First-principles data

Task: estimate the DFT (PBEsol) result for MgLu2SiSe6 (R-3).
Answer: ΔH_f -1.13 eV per atom

Q: What does SOGGA give for InSbTe2 (C2/m)?
A: The ΔH_f is -0.05 eV per atom.

Task: estimate the SevenNet-0+D3(BJ) (machine-learned potential) result for BeCdSnO4 (I-4).
Answer: ΔH_f -1.76 eV per atom

Q: What does r2SCAN+D3(BJ) give for Cu3Al2InSe6 (C2)?
A: The ΔH_f is -0.55 eV per atom.

Task: estimate the DFT-LDA result for Be3ZnTe3S (Ima2) (remark: doubtful: it includes the strain energy of another functional's geometry).
Answer: ΔH_f -0.48 eV per atom

Q: What does BEEF-vdW give for La4Ni8AgHgSb6 (I-42m) (remark: doubtful: it includes the strain energy of another functional's geometry)?
A: The ΔH_f is -0.59 eV per atom.

Q: What does DFT (PBEsol) give for Ti2Nb4Ni9 (P-1)?
A: The ΔH_f is -0.22 eV per atom.

Task: estimate the vdW-DF3-opt2 result for Zn3SeTe2 (Cc) (remark: doubtful: it includes the strain energy of another functional's geometry).
Answer: ΔH_f -0.48 eV per atom